First-principles data

r2SCAN on HSE06 geometries predicts that the (Al_{Hf} + Sc_{Hf}) complex in ferroelectric orthorhombic HfO2 (charge -1, spin 1/2, about C1 symmetry, nucleus: Hf with 7 O at 2.03 to 2.29 Å, 2.29 Å from the atom with the most spin) (remark: this charge is never the stable one; the electron may be partly the host's own; the isotropic part lacks core polarization) has an isotropic ¹⁷⁷Hf hyperfine coupling a of -9.24 MHz and an axial ¹⁷⁷Hf hyperfine coupling b (A∥ = a + 2b) of -0.22 MHz.
DFT-HSE06 predicts that W_{Hf} in ordered Hf0.5Zr0.5O2 in Pc (polar orthorhombic phase, Hf and Zr in alternate (001) planes, charge -1, spin 3/2, about C1 symmetry, nucleus: Hf with 7 O at 2.04 to 2.24 Å, 3.42 Å from the atom with the most spin) (remark: hardly checked against measurements for such a metal; the isotropic part lacks core polarization) has an isotropic ¹⁷⁷Hf hyperfine coupling a of 4.26 MHz and an axial ¹⁷⁷Hf hyperfine coupling b (A∥ = a + 2b) of 0.19 MHz.